DFT results

| crystal | case | theory | remark | 300 K lattice thermal conductivity at a defect density of 1E17 cm-3 [W m⁻¹ K⁻¹] | lattice thermal conductivity κ_L (300 K, 1e18 defects/cm³) [W m⁻¹ K⁻¹] | phonon thermal conductivity at 300 K and a defect density of 1 × 10¹⁹ cm⁻³ [W m⁻¹ K⁻¹] | phonon thermal conductivity at 300 K and a defect density of 1 × 10²⁰ cm⁻³ [W m⁻¹ K⁻¹] |
|---|---|---|---|---|---|---|---|
| 4H-SiC | Nb_Si, 4H, Si(k) site, q = +1, free-carrier scattering neglected, directionally averaged | r2SCAN + T-matrix and Boltzmann transport | this method missed its lab check on dopants that give free carriers; the defect's scattering is probably a little low | 426 | 403 | 315 | 171 |